First-principles data

ZnCdS2 [No. 6] by HSE06 hybrid DFT => density ρ 4.446 g/cm^3, ⟨d_NN⟩ 2.403 angstrom, a-axis lattice constant 6.959 angstrom, length of lattice vector b 3.976 angstrom, lattice constant c 13.28 angstrom, β angle of the conventional unit cell 100.4 deg
RhCu3Al6(11-20) [No. 156], thickness t = 6.2 Å by GGA-PBEsol => surface energy γ 1.46 J m⁻²
Ta2MoS5Se [No. 8] by rVV10 => atomic volume 19.9 Å^3/atom
Mg4Y5Zn(101) [No. 123], thickness t = 10.8 Å by HSE12 (remark: doubtful: it includes the strain energy of another functional's geometry) => surface energy γ 1.12 J m⁻²
Co3Si(100) [No. 59], thickness t = 7.9 Å by r2SCAN meta-GGA => WF 4.81 eV
SrTlO2Br(001) [No. 11], thickness t = 16.4 Å by GGA-PBEsol => CBM depth below vacuum 3.65 eV
CsAg3F6 [No. 1], neutral native silver interstitial, cell size N_atoms = 30 by r2SCAN meta-GGA (remark: doubtful: the moment doesn't fit the electron count, so bands are partly filled on this k-mesh) => computed largest energy gap near the Fermi level 1.284 eV, computed energy gap between occupied and unoccupied states 0.000 eV
Mg2In7(0001) [No. 162], thickness t = 7.3 Å by r2SCAN meta-GGA => surface energy γ 0.53 J m⁻²